{"formula": "clean GaSb(110)", "case": "reaction Ga(CH3)3(g) → Ga(CH3)2* + CH3* (dissociative adsorption; Ga(CH3)2 goes to the Sb atom and CH3 to the Ga atom) at two bonded surface atoms (bare Ga and bare Sb), 1.58 nm² cell", "xc": "r²SCAN+rVV10", "bond distance of the new Ga-Sb bond in the product state [Å]": 2.62, "bond distance of the new C-Ga bond in the product state [Å]": 1.98}